Simulation summary

the reaction acac* + CH3OH* → Hacac* + CH3O* on Mo(110), Hacac: acetylacetone (enol), acac: acetylacetonate by rev-vdW-DF2 → O-H separation at the saddle point for the dissociating bond 1.47 Å, forming O-H bond distance at the TS 1.08 Å, magnitude of the imaginary vibrational wavenumber at the saddle point, slab kept rigid 280 cm^-1, net Bader charge of the adsorbate at the transition state -1.91 e, zero-point energy correction to the forward activation energy -0.09 eV
CH3OH(ads) → CH3O(ads) + H(ads) on the Rh(211) surface by rev-vdW-DF2 → O-H separation at the saddle point for the dissociating bond 1.38 Å, magnitude of the imaginary vibrational wavenumber at the saddle point, slab kept rigid 1212 cm^-1, net Bader charge of the adsorbate at the transition state -0.24 e, zero-point energy correction to the forward activation energy -0.23 eV
the reaction CH3OH* + O* → CH3O* + OH* on Ru(10-11) by rev-vdW-DF2 → O-H separation at the saddle point for the dissociating bond 1.21 Å, forming H-O bond distance at the TS 1.23 Å, magnitude of the imaginary vibrational wavenumber at the saddle point, slab kept rigid 916 cm^-1, net Bader charge of the adsorbate at the transition state -0.91 e, zero-point energy correction to the forward activation energy -0.13 eV
Me-amd* + H2O2* → HMe-amd* + OOH* on the Ir(111) surface, HMe-amd: N,N'-dimethylacetamidine, Me-amd: N,N'-dimethylacetamidinate by rev-vdW-DF2 → O-H separation at the saddle point for the dissociating bond 1.22 Å, forming N-H bond distance at the TS 1.29 Å, magnitude of the imaginary vibrational wavenumber at the saddle point, slab kept rigid 757 cm^-1, net Bader charge of the adsorbate at the transition state -0.25 e, zero-point energy correction to the forward activation energy -0.10 eV